Simulation summary

[Stillinger-Weber (force field)] WMoS4, 2D sheet, +1% in-plane uniaxial strain perpendicular to the shortest lattice vector: strain energy = 0.954 meV atom⁻¹, in-plane uniaxial stress (+ tensile, − compressive) = 1.080 N/m
[HSEsol] Mg2GeSiN4 [#7], +3% shear, axes [100] and [010]: theoretical minimum direct energy gap = 5.019 eV
[MACE-MPA-0 (machine-learned potential)] La3PrO4Cl4 [#107]: lowest Γ-point phonon frequency excluding acoustic modes (imaginary reported as negative) = 74.33 cm^-1
[DFT-PBEsol] ScGaN2 [#123], using the ScInN2 cell parameters (remark: without LO-TO splitting): highest-frequency Γ mode without LO–TO splitting = 434 cm^-1
[HSE06@PBE] Ga2InN3 [P-3m1], -1% uniaxial strain along [11-20]: theoretical minimum direct energy gap = 2.088 eV
[DFT-PBEsol] Ga2AlSb3 [#119], ε_biax = -3% in the (001) plane (remark: without LO-TO splitting): highest-frequency Γ mode without LO–TO splitting = 344 cm^-1
[DFT-PBE] SrCa3Hg2Sn2 [#115], -1.5% strain applied along the [001] axis: cell length a = 5.550 angstrom, cell parameter along the c axis = 7.617 angstrom, density = 5.991 g/cm³, average nearest-neighbor distance ⟨dNN⟩ = 3.341 angstrom, shortest Sn–neighbor distance in the first coordination shell = 3.323 angstrom, distance from tin to the furthest atom in its first coordination sphere = 3.974 angstrom
[DFT-r2SCAN] In2GaAl2P5 [#160], +2.4% strain applied along the [1-100] axis: cell length a = 4.053 angstrom, cell parameter along the c axis = 48.75 angstrom, density = 3.708 g/cm³, average nearest-neighbor distance ⟨dNN⟩ = 2.401 angstrom, shortest Al–neighbor distance in the first coordination shell = 2.357 angstrom, distance from aluminum to the furthest atom in its first coordination sphere = 2.446 angstrom
[HSE06@PBE] WMoSe3Te [#156], ε_biax = +1.6% in the (0001) plane: theoretical energy band gap = 1.01 eV
[DFT-r2SCAN] Co4GeSi3 [#146]: V/N = 10.9 Å³/atom
[WC] Hf3ZrS8 [P2/m]: harmonic mean of the directional hole effective masses = 0.619 m₀
[DFT-PBE] Ba2SnPbO6 [#225]: cell length a = 8.527 angstrom, density = 7.463 g/cm³, average nearest-neighbor distance ⟨dNN⟩ = 2.279 angstrom, shortest Ba–neighbor distance in the first coordination shell = 3.015 angstrom, distance from barium to the furthest atom in its first coordination sphere = 3.015 angstrom